Simulation summary

gas-phase reaction IrCp(C2Me2)(CO) → IrCp(C2Me2) + CO, C2Me2: 2-butyne; a collision-limit estimate on r²SCAN-D4//PBE0-D3(BJ) (remark: not checked against measurements); upper-bound log10 k(p→∞) at 200 °C, with k in s⁻¹ 3.3; upper-bound log10 k(p→∞) at 300 °C, with k in s⁻¹ 5.8; upper-bound log10 k(p→∞) at 400 °C, with k in s⁻¹ 7.6
gas-phase reaction TaCl4(acac) → TaCl4 + acac, acac: acetylacetonato; a collision-limit estimate on ωB97M-V//PBE0-D3(BJ) (remark: not checked against measurements); upper-bound log10 k(p→∞) at 200 °C, with k in s⁻¹ -23.0; upper-bound log10 k(p→∞) at 300 °C, with k in s⁻¹ -15.3; upper-bound log10 k(p→∞) at 400 °C, with k in s⁻¹ -10.0
gas-phase reaction Ir(thd)(cod) → Ir(cod) + thd, cod: 1,5-cyclooctadiene, thd: 2,2,6,6-tetramethyl-3,5-heptanedionato; a collision-limit estimate on PBE0-D3(BJ) (remark: not checked against measurements); upper-bound log10 k(p→∞) at 200 °C, with k in s⁻¹ -31.9; upper-bound log10 k(p→∞) at 300 °C, with k in s⁻¹ -22.3; upper-bound log10 k(p→∞) at 400 °C, with k in s⁻¹ -15.6
gas-phase reaction Fe(iPr-fmd)3 → Fe(iPr-fmd)2 + iPr-fmd, iPr-fmd: N,N'-diisopropylformamidinato; a collision-limit estimate on r²SCAN-D4//PBE0-D3(BJ) (remark: not checked against measurements; a ground state's spin is unsure); upper-bound log10 k(p→∞) at 200 °C, with k in s⁻¹ -0.6; upper-bound log10 k(p→∞) at 300 °C, with k in s⁻¹ 3.4; upper-bound log10 k(p→∞) at 400 °C, with k in s⁻¹ 6.2
gas-phase reaction PEt → P + Et; a collision-limit estimate on ωB97M(2)//PBE0-D3(BJ) (remark: not checked against measurements); upper-bound log10 k(p→∞) at 200 °C, with k in s⁻¹ -11.0; upper-bound log10 k(p→∞) at 300 °C, with k in s⁻¹ -6.2; upper-bound log10 k(p→∞) at 400 °C, with k in s⁻¹ -2.8
the gas-phase reaction TiCl4 → TiCl3 + Cl; a collision-limit estimate on ωB97M(2)//PBE0-D3(BJ) (remark: not checked against measurements); upper-bound log10 k(p→∞) at 200 °C, with k in s⁻¹ -24.2; upper-bound log10 k(p→∞) at 300 °C, with k in s⁻¹ -17.0; upper-bound log10 k(p→∞) at 400 °C, with k in s⁻¹ -11.9
gas-phase reaction Co(MeCp)(C2H4)2 → Co(C2H4)2 + MeCp; a collision-limit estimate on CCSD(T)//PBE0-D3(BJ) (remark: not checked against measurements; a large T1 diagnostic; the program warned about an electronic state); upper-bound log10 k(p→∞) at 200 °C, with k in s⁻¹ -16.7; upper-bound log10 k(p→∞) at 300 °C, with k in s⁻¹ -10.1; upper-bound log10 k(p→∞) at 400 °C, with k in s⁻¹ -5.5
gas-phase reaction SeCl(OtBu) → SeCl + OtBu; a collision-limit estimate on ωB97M-V//PBE0-D3(BJ) (remark: not checked against measurements); upper-bound log10 k(p→∞) at 200 °C, with k in s⁻¹ -7.0; upper-bound log10 k(p→∞) at 300 °C, with k in s⁻¹ -2.6; upper-bound log10 k(p→∞) at 400 °C, with k in s⁻¹ 0.6
gas-phase reaction [Be(NH2)2]2 → 2 Be(NH2)2; a collision-limit estimate on CCSD(T)//PBE0-D3(BJ) (remark: not checked against measurements); upper-bound log10 k(p→∞) at 200 °C, with k in s⁻¹ -4.0; upper-bound log10 k(p→∞) at 300 °C, with k in s⁻¹ -0.1; upper-bound log10 k(p→∞) at 400 °C, with k in s⁻¹ 2.7
gas-phase reaction AlMe2(acac) → AlMe2 + acac, acac: acetylacetonato; a collision-limit estimate on r²SCAN-D4//PBE0-D3(BJ) (remark: not checked against measurements); upper-bound log10 k(p→∞) at 200 °C, with k in s⁻¹ -41.1; upper-bound log10 k(p→∞) at 300 °C, with k in s⁻¹ -30.3; upper-bound log10 k(p→∞) at 400 °C, with k in s⁻¹ -22.7
gas-phase reaction Hf(OH)(OMe)3 → Hf(OMe)3 + OH; a collision-limit estimate on PBE0-D3(BJ) (remark: not checked against measurements); upper-bound log10 k(p→∞) at 200 °C, with k in s⁻¹ -38.9; upper-bound log10 k(p→∞) at 300 °C, with k in s⁻¹ -28.8; upper-bound log10 k(p→∞) at 400 °C, with k in s⁻¹ -21.8
gas-phase reaction GaH2(tBu) → GaH2 + tBu; a collision-limit estimate on ωB97M-V//PBE0-D3(BJ) (remark: not checked against measurements); upper-bound log10 k(p→∞) at 200 °C, with k in s⁻¹ -10.9; upper-bound log10 k(p→∞) at 300 °C, with k in s⁻¹ -5.9; upper-bound log10 k(p→∞) at 400 °C, with k in s⁻¹ -2.4